## SrAgSbS3 (P21/m)
r2SCAN shifted to the HSE06 gap results
calculated absorption edge offset above Eg: 0.56 eV
threshold energy for direct absorption of 10 per micrometer: 2.74 eV
coefficient of direct absorption for 589 nm light: 1.4 per μm
η_max of an ideal 0.5 μm thick solar cell (direct transitions only): 17.4 %

## RbMgTiBr6 (C2/c)
r2SCAN+U+rVV10 shifted to the HSE06 gap results
calculated absorption edge offset above Eg: 1.15 eV
threshold energy for direct absorption of 10 per micrometer: 3.99 eV
coefficient of direct absorption for 589 nm light: 0.00 per μm
η_max of an ideal 0.5 μm thick solar cell (direct transitions only): 2.1 %

## Sr2ZnInO5 (Cmc21)
r2SCAN shifted to the HSE06 gap results
calculated absorption edge offset above Eg: 0.01 eV
threshold energy for direct absorption of 10 per micrometer: 1.91 eV
coefficient of direct absorption for 589 nm light: 14 per μm
η_max of an ideal 0.5 μm thick solar cell (direct transitions only): 28.6 %

## KTl2PaS4 (P2/m)
r2SCAN shifted to the HSE06 gap+SOC results
calculated absorption edge offset above Eg: 0.81 eV
threshold energy for direct absorption of 10 per micrometer: 2.95 eV
coefficient of direct absorption for 589 nm light: 0.58 per μm
η_max of an ideal 0.5 μm thick solar cell (direct transitions only): 11.8 %

## Rb2MnH5 (P4/mmm)
r2SCAN shifted to the HSE06 gap results
calculated absorption edge offset above Eg: 0.82 eV
threshold energy for direct absorption of 10 per micrometer: 3.49 eV
coefficient of direct absorption for 589 nm light: 0.25 per μm
η_max of an ideal 0.5 μm thick solar cell (direct transitions only): 10.4 %

## YbAtF (P4/nmm)
r2SCAN+rVV10 shifted to the HSE06 gap results
calculated absorption edge offset above Eg: 0.63 eV
threshold energy for direct absorption of 10 per micrometer: 3.79 eV
coefficient of direct absorption for 589 nm light: 0.00 per μm
η_max of an ideal 0.5 μm thick solar cell (direct transitions only): 4.7 %

## BaThAs2 (R-3m)
r2SCAN+rVV10 shifted to the HSE06 gap results
calculated absorption edge offset above Eg: 0.31 eV
threshold energy for direct absorption of 10 per micrometer: 1.20 eV
coefficient of direct absorption for 589 nm light: 22 per μm
η_max of an ideal 0.5 μm thick solar cell (direct transitions only): 17.2 %

## Ag2GeTe3 (Cc)
r2SCAN+rVV10 shifted to the HSE06 gap results
calculated absorption edge offset above Eg: 0.02 eV
threshold energy for direct absorption of 10 per micrometer: 0.98 eV
coefficient of direct absorption for 589 nm light: 27 per μm
η_max of an ideal 0.5 μm thick solar cell (direct transitions only): 14.1 %

## TeSe3O (P1)
r2SCAN+rVV10 shifted to the HSE06 gap results
calculated absorption edge offset above Eg: 0.27 eV
threshold energy for direct absorption of 10 per micrometer: 2.20 eV
coefficient of direct absorption for 589 nm light: 0.00 per μm
η_max of an ideal 0.5 μm thick solar cell (direct transitions only): 17.1 %

## Rb3Y2SbTe6 (C2/m)
r2SCAN+rVV10 shifted to the HSE06 gap results
calculated absorption edge offset above Eg: 0.13 eV
threshold energy for direct absorption of 10 per micrometer: 2.59 eV
coefficient of direct absorption for 589 nm light: 0.00 per μm
η_max of an ideal 0.5 μm thick solar cell (direct transitions only): 10.3 %

## SnSbO2Br (Cmcm)
r2SCAN shifted to the HSE06 gap results
calculated absorption edge offset above Eg: 0.53 eV
threshold energy for direct absorption of 10 per micrometer: 3.55 eV
coefficient of direct absorption for 589 nm light: 0.00 per μm
η_max of an ideal 0.5 μm thick solar cell (direct transitions only): 5.9 %

## NpCl6 (R-3)
r2SCAN+rVV10 shifted to the HSE06 gap results
calculated absorption edge offset above Eg: 0.04 eV
threshold energy for direct absorption of 10 per micrometer: 2.74 eV
coefficient of direct absorption for 589 nm light: 0.00 per μm
η_max of an ideal 0.5 μm thick solar cell (direct transitions only): 8.5 %

## FrTlS (Pnma)
r2SCAN+rVV10 shifted to the HSE06 gap results
calculated absorption edge offset above Eg: 0.67 eV
threshold energy for direct absorption of 10 per micrometer: 3.17 eV
coefficient of direct absorption for 589 nm light: 0.00 per μm
η_max of an ideal 0.5 μm thick solar cell (direct transitions only): 7.5 %

## PbMnO3 (C2/c)
r2SCAN+U shifted to the HSE06 gap results
calculated absorption edge offset above Eg: 0.11 eV
threshold energy for direct absorption of 10 per micrometer: 2.60 eV
coefficient of direct absorption for 589 nm light: 0.00 per μm
η_max of an ideal 0.5 μm thick solar cell (direct transitions only): 16.1 %

## PdCrTaO6 (P42nm)
r2SCAN+U shifted to the HSE06 gap results
calculated absorption edge offset above Eg: 0.27 eV
threshold energy for direct absorption of 10 per micrometer: 2.84 eV
coefficient of direct absorption for 589 nm light: 0.87 per μm
η_max of an ideal 0.5 μm thick solar cell (direct transitions only): 16.4 %

## NaCdSb (Pnma)
r2SCAN+rVV10 shifted to the HSE06 gap results
calculated absorption edge offset above Eg: 0.28 eV
threshold energy for direct absorption of 10 per micrometer: 1.51 eV
coefficient of direct absorption for 589 nm light: 18 per μm
η_max of an ideal 0.5 μm thick solar cell (direct transitions only): 16.7 %

## PdTeCl2 (P-1)
r2SCAN+rVV10 shifted to the HSE06 gap results
calculated absorption edge offset above Eg: 0.22 eV
threshold energy for direct absorption of 10 per micrometer: 2.21 eV
coefficient of direct absorption for 589 nm light: 5.6 per μm
η_max of an ideal 0.5 μm thick solar cell (direct transitions only): 21.7 %

## PbIBr (P3m1)
r2SCAN shifted to the HSE06 gap+SOC results
calculated absorption edge offset above Eg: 0.06 eV
threshold energy for direct absorption of 10 per micrometer: 2.95 eV
coefficient of direct absorption for 589 nm light: 0.00 per μm
η_max of an ideal 0.5 μm thick solar cell (direct transitions only): 12.8 %

## Al2GeS (I-42d)
r2SCAN shifted to the HSE06 gap results
calculated absorption edge offset above Eg: 0.57 eV
threshold energy for direct absorption of 10 per micrometer: 2.78 eV
coefficient of direct absorption for 589 nm light: 0.00 per μm
η_max of an ideal 0.5 μm thick solar cell (direct transitions only): 11.3 %

## CuMgMn3O8 (C2/m)
r2SCAN+U shifted to the HSE06 gap results
calculated absorption edge offset above Eg: 0.48 eV
threshold energy for direct absorption of 10 per micrometer: 2.71 eV
coefficient of direct absorption for 589 nm light: 0.00 per μm
η_max of an ideal 0.5 μm thick solar cell (direct transitions only): 9.6 %

## BaRhNbO6 (C2)
r2SCAN shifted to the HSE06 gap results
calculated absorption edge offset above Eg: 0.04 eV
threshold energy for direct absorption of 10 per micrometer: 2.05 eV
coefficient of direct absorption for 589 nm light: 8.3 per μm
η_max of an ideal 0.5 μm thick solar cell (direct transitions only): 23.8 %

## Rb2NaBAs2 (C2/m)
r2SCAN+rVV10 shifted to the HSE06 gap results
calculated absorption edge offset above Eg: 0.44 eV
threshold energy for direct absorption of 10 per micrometer: 2.72 eV
coefficient of direct absorption for 589 nm light: 0.00 per μm
η_max of an ideal 0.5 μm thick solar cell (direct transitions only): 10.9 %

## Li2AgZrF8 (I-4)
r2SCAN shifted to the HSE06 gap results
calculated absorption edge offset above Eg: 0.04 eV
threshold energy for direct absorption of 10 per micrometer: 2.72 eV
coefficient of direct absorption for 589 nm light: 0.00 per μm
η_max of an ideal 0.5 μm thick solar cell (direct transitions only): 6.6 %

## BiNiRhO6 (P42nm)
r2SCAN+U shifted to the HSE06 gap results
calculated absorption edge offset above Eg: 0.07 eV
threshold energy for direct absorption of 10 per micrometer: 1.33 eV
coefficient of direct absorption for 589 nm light: 31 per μm
η_max of an ideal 0.5 μm thick solar cell (direct transitions only): 30.6 %

## Hg2SIBr (C2/m)
r2SCAN+rVV10 shifted to the HSE06 gap results
calculated absorption edge offset above Eg: 0.24 eV
threshold energy for direct absorption of 10 per micrometer: 2.94 eV
coefficient of direct absorption for 589 nm light: 0.00 per μm
η_max of an ideal 0.5 μm thick solar cell (direct transitions only): 15.3 %

## C4H3N5O3 (P21/c)
r2SCAN+rVV10 shifted to the HSE06 gap results
calculated absorption edge offset above Eg: 0.13 eV
threshold energy for direct absorption of 10 per micrometer: 2.58 eV
coefficient of direct absorption for 589 nm light: 0.00 per μm
η_max of an ideal 0.5 μm thick solar cell (direct transitions only): 11.0 %

## CsKCeBr6 (P-31c)
r2SCAN+rVV10 shifted to the HSE06 gap results
calculated absorption edge offset above Eg: 0.18 eV
threshold energy for direct absorption of 10 per micrometer: 2.89 eV
coefficient of direct absorption for 589 nm light: 0.00 per μm
η_max of an ideal 0.5 μm thick solar cell (direct transitions only): 6.1 %

## Sr2CaTe3 (Immm)
r2SCAN+rVV10 shifted to the HSE06 gap results
calculated absorption edge offset above Eg: 0.87 eV
threshold energy for direct absorption of 10 per micrometer: 3.38 eV
coefficient of direct absorption for 589 nm light: 0.00 per μm
η_max of an ideal 0.5 μm thick solar cell (direct transitions only): 1.8 %

## GeSiCl (P-3m1)
r2SCAN+rVV10 shifted to the HSE06 gap results
calculated absorption edge offset above Eg: 0.50 eV
threshold energy for direct absorption of 10 per micrometer: 3.02 eV
coefficient of direct absorption for 589 nm light: 0.11 per μm
η_max of an ideal 0.5 μm thick solar cell (direct transitions only): 13.3 %

## K4HgSb2 (R-3m)
r2SCAN+rVV10 shifted to the HSE06 gap results
calculated absorption edge offset above Eg: 0.48 eV
threshold energy for direct absorption of 10 per micrometer: 2.33 eV
coefficient of direct absorption for 589 nm light: 1.8 per μm
η_max of an ideal 0.5 μm thick solar cell (direct transitions only): 18.8 %

## RbY2InS4 (P-6m2)
r2SCAN+rVV10 shifted to the HSE06 gap results
calculated absorption edge offset above Eg: 0.68 eV
threshold energy for direct absorption of 10 per micrometer: 3.25 eV
coefficient of direct absorption for 589 nm light: 0.00 per μm
η_max of an ideal 0.5 μm thick solar cell (direct transitions only): 3.0 %

## CaYMo2O6 (Pm)
r2SCAN+U shifted to the HSE06 gap results
calculated absorption edge offset above Eg: 0.18 eV
threshold energy for direct absorption of 10 per micrometer: 2.03 eV
coefficient of direct absorption for 589 nm light: 18 per μm
η_max of an ideal 0.5 μm thick solar cell (direct transitions only): 25.8 %